Zn₂CuAuSi₂ (space group F222) by AM05 => near-Fermi-level density of states (DOS, window half-width ≈ 0.2 eV) 0.317 states/eV per atom
Hg₄Sb (space group R3̄m) by DFT-PBE => near-Fermi-level density of states (DOS, window half-width ≈ 0.2 eV) 0.373 states/eV per atom